DFT results

Calculations on O on P's site in GaAl3P4 (P-43m) (an ordered alloy) with DD-RSH-CAM (remark: a charge may not be stable; this method missed its lab check on levels) yield a zero-phonon line energy E_ZPL for capture of a hole by the defect with charge 0 of 1.72 eV, a Franck–Condon relaxation energy on hole trapping by the 0 charge state of 0.54 eV, an average phonon energy ⟨ħω⟩ for hole trapping at a defect of charge 0 of 33 meV, a lower bound on the Huang–Rhys factor S for hole capture in charge state 0 of 16.5, a classical energy barrier for hole capture by multiphonon emission at charge 0 of 0.65 eV and an E_em (radiative h⁺ capture, initial charge 0) of 1.19 eV. With HSE06, we obtain for Cr on Zr's site in HfZrO4 (Cmmm) (remark: this method missed its lab check on levels) a ZPL position for electron capture by a center of charge 0 of 4.11 eV, a lattice reorganization energy λ (e⁻ capture, initial q = 0) of 1.07 eV, a mean phonon energy ħω for electron capture at q = 0 of 80 meV, a lower-bound estimate of the Huang–Rhys parameter S for electron trapping in charge state 0 of 13.4, a classical energy barrier to non-radiative electron capture by the defect in charge state 0 of 2.15 eV and a peak photon energy emitted if electron capture by the 0 charge state is radiative of 3.04 eV. With r²SCAN with HSE06 band edges, we obtain for Pb on Ce's site in ceria (CeO2) a zero-phonon line energy E_ZPL for capture of a hole by the defect with charge -2 of 1.97 eV, a Franck–Condon relaxation energy on hole trapping by the -2 charge state of 0.47 eV, an average phonon energy ⟨ħω⟩ for hole trapping at a defect of charge -2 of 47 meV, a lower bound on the Huang–Rhys factor S for hole capture in charge state -2 of 10.0, a classical energy barrier for hole capture by multiphonon emission at charge -2 of 1.19 eV and a 300 K emission peak width (FWHM) for capture of a VBM hole by the -2 charge state of 0.41 eV. With r²SCAN+rVV10 with HSE06 band edges, we obtain for Au substituting for As (AuAs) in monoclinic As2Se3 (on the 4e site with 3 Se neighbours at a mean 2.43 Å) (remark: a lower state may be missing) a ZPL position for electron capture by a center of charge 0 of 1.16 eV, a lattice reorganization energy λ (e⁻ capture, initial q = 0) of 0.24 eV, a mean phonon energy ħω for electron capture at q = 0 of 16 meV, a lower-bound estimate of the Huang–Rhys parameter S for electron trapping in charge state 0 of 15.4, a classical energy barrier to non-radiative electron capture by the defect in charge state 0 of 0.85 eV and a PL band width W(300 K) for electron capture by the 0 state of 0.27 eV. Calculations on Si substituting for Se (SiSe) in Ge4Se3S (P-1, #2) (an ordered alloy, on the 2i site with 3 Ge neighbours at a mean 2.57 Å) with DD-RSH-CAM (remark: a charge may not be stable) yield a ZPL position for electron capture by a center of charge -1 of 0.79 eV, a lattice reorganization energy λ (e⁻ capture, initial q = -1) of 0.53 eV, a mean phonon energy ħω for electron capture at q = -1 of 11 meV, a lower-bound estimate of the Huang–Rhys parameter S for electron trapping in charge state -1 of 47.1 and a classical energy barrier to non-radiative electron capture by the defect in charge state -1 of 0.03 eV. With r²SCAN with HSE06 band edges, we obtain for Hf substituting for Zn (HfZn) in Zn4SeS3 (P-43m, #215) (an ordered alloy) a zero-phonon line energy E_ZPL for capture of a hole by the defect with charge +1 of 2.04 eV, a Franck–Condon relaxation energy on hole trapping by the +1 charge state of 0.29 eV, an average phonon energy ⟨ħω⟩ for hole trapping at a defect of charge +1 of 32 meV, a lower bound on the Huang–Rhys factor S for hole capture in charge state +1 of 9.1, a classical energy barrier for hole capture by multiphonon emission at charge +1 of 2.63 eV and a 300 K emission peak width (FWHM) for capture of a VBM hole by the +1 charge state of 0.31 eV. Calculations on Rh substituting for Cd (RhCd) in Mg3CdTe4 (P-43m, #215) (an ordered alloy) with r²SCAN+rVV10 with HSE06 band edges yield a zero-phonon line energy E_ZPL for capture of a hole by the defect with charge -1 of 1.92 eV, a Franck–Condon relaxation energy on hole trapping by the -1 charge state of 0.30 eV, an average phonon energy ⟨ħω⟩ for hole trapping at a defect of charge -1 of 21 meV, a lower bound on the Huang–Rhys factor S for hole capture in charge state -1 of 14.6, a classical energy barrier for hole capture by multiphonon emission at charge -1 of 2.17 eV and a 300 K emission peak width (FWHM) for capture of a VBM hole by the -1 charge state of 0.30 eV. Calculations on H substituting for P (HP) in InAlP2 (P-4m2, #115) with r²SCAN with HSE06 band edges yield a ZPL position for electron capture by a center of charge +2 of 1.43 eV, a lattice reorganization energy λ (e⁻ capture, initial q = +2) of 0.53 eV, a mean phonon energy ħω for electron capture at q = +2 of 48 meV, a classical energy barrier to non-radiative electron capture by the defect in charge state +2 of 0.38 eV and a PL band width W(300 K) for electron capture by the +2 state of 0.44 eV. Calculations on P substituting for Mg (PMg) in MgZnSe2 (P-4m2, #115) (an ordered alloy) with DD-RSH-CAM yield a zero-phonon line energy E_ZPL for capture of a hole by the defect with charge 0 of 2.21 eV, a Franck–Condon relaxation energy on hole trapping by the 0 charge state of 0.93 eV, an average phonon energy ⟨ħω⟩ for hole trapping at a defect of charge 0 of 16 meV, a lower bound on the Huang–Rhys factor S for hole capture in charge state 0 of 57.2, a classical energy barrier for hole capture by multiphonon emission at charge 0 of 0.43 eV and an E_em (radiative h⁺ capture, initial charge 0) of 1.27 eV. With DD-RSH-CAM, we obtain for Au substituting for B (AuB) in c-BAs a zero-phonon line energy E_ZPL for capture of a hole by the defect with charge -1 of 0.97 eV, a Franck–Condon relaxation energy on hole trapping by the -1 charge state of 0.10 eV, an average phonon energy ⟨ħω⟩ for hole trapping at a defect of charge -1 of 68 meV, a lower bound on the Huang–Rhys factor S for hole capture in charge state -1 of 1.5, a classical energy barrier for hole capture by multiphonon emission at charge -1 of 1.82 eV and an E_em (radiative h⁺ capture, initial charge -1) of 0.87 eV. With DD-RSH-CAM, we obtain for As substituting for Al (AsAl) in GaAlSb2 (P-4m2, #115) (an ordered alloy) a zero-phonon line energy E_ZPL for capture of a hole by the defect with charge 0 of 0.60 eV, a Franck–Condon relaxation energy on hole trapping by the 0 charge state of 0.09 eV, an E_em (radiative h⁺ capture, initial charge 0) of 0.52 eV and a 300 K emission peak width (FWHM) for capture of a VBM hole by the 0 charge state of 0.16 eV. Calculations on Pt substituting for In (PtIn) in InAl7N8 (Cm, #8) (an ordered alloy) with DD-RSH-CAM yield a zero-phonon line energy E_ZPL for capture of a hole by the defect with charge -1 of 3.29 eV, a Franck–Condon relaxation energy on hole trapping by the -1 charge state of 0.75 eV, an average phonon energy ⟨ħω⟩ for hole trapping at a defect of charge -1 of 65 meV, a lower bound on the Huang–Rhys factor S for hole capture in charge state -1 of 11.4, a classical energy barrier for hole capture by multiphonon emission at charge -1 of 2.16 eV and an E_em (radiative h⁺ capture, initial charge -1) of 2.54 eV.